hybrid DFT (HSE06) run on SiO2 on the polar faces of 4H-SiC, added Sb atom (bonded to 3 C at 2.14 to 2.19 Å; 0.3 Å into the 4H-SiC from the interface at the Si face (0001) of 4H-SiC) at a Si dangling bond (backed by three C) with Sb in place of the Si (charge 0; 0.3 Å into the 4H-SiC from the interface at the Si face (0001) of 4H-SiC) in a stack (remark: one small model of the interface) finished: intrinsic-atomic-orbital (IAO) charge of Sb (ground state) = 0.84 e